Compound	System	Functional	Remark	Result
HfO2 on InGaZnO4 (both amorphous)	Sn on Ga's site (charge +1; 3.3 Å into the amorphous InGaZnO4 from the interface; nearest its centre are Sn at 0.0 Å, O at 2.0 Å and O at 2.0 Å) in a stack	PBEsol on HSE06 geometries	atoms' shifts narrowly missed their lab check; one small model of the interface; includes a wider rearrangement of the stack	initial-state ΔBE(O 1s) due to the defect (single atom, lower ΔBE of 2 site types 2.0 Å from defect center) 0.00 eV; defect-induced O 1s BE shift without final-state effects (one atom 2.0 Å from the defect center, higher signed value of the 2 site types there) 0.49 eV; defect-induced ΔEB(O 1s) (initial state, one atom 2.1 Å from the defect center, 3rd highest of 3 distinct values there) 0.21 eV; initial-state O 1s BE shift due to the defect for the atom with the 2nd highest of 3 distinct values 2.1 Å from its center 0.44 eV; defect-induced chemical shift of the oxygen 1s binding energy (initial state, one atom, highest value among 3 environments at 2.1 Å from the defect centre) 0.97 eV; initial-state O 1s BE with the defect minus that without it, for one atom 2.2 Å from the defect center -0.26 eV
Al2O3 on SiO2 (both amorphous)	O vacancy with added 2 H (charge +4; 2.0 Å into the amorphous Al2O3 from the interface; nearest its centre are O at 1.2 Å, H at 1.7 Å and Al at 1.8 Å) in a stack	PBEsol on HSE06 geometries	atoms' shifts narrowly missed their lab check; one small model of the interface; includes a wider rearrangement of the stack; an unsure alignment; atoms move off their sites; the passivant doesn't stay bonded at the defect	initial-state O 1s BE with the defect minus that without it, for one atom 1.2 Å from the defect center 3.36 eV; initial-state Al 2p BE with the defect minus that without it, for one atom 1.8 Å from the defect center 2.34 eV; initial-state O 1s BE with the defect minus that without it, for one atom 2.0 Å from the defect center 3.29 eV; initial-state Al 2p BE with the defect minus that without it, for one atom 2.2 Å from the defect center 2.80 eV; initial-state O 1s BE with the defect minus that without it, for one atom 2.4 Å from the defect center 3.36 eV; initial-state O 1s BE with the defect minus that without it, for one atom 2.6 Å from the defect center 3.33 eV